Computed values

Q: What does one-shot HSE06 on r2SCAN+rVV10 orbitals and geometries give for a free-standing (0001) film of 7 cation layers cut from α (corundum, R-3c) Al2O3 (indexed on a 4.8 × 4.8 × 13.0 Å cell, 2×2 cell, bare, doped with 1 In for Al per 78 Å² cell, dopants in the second cation layer) (remark: not checked against measurements)?
A: The solution energy (taking up bixbyite In2O3 and giving off corundum) is 1.278 eV per In.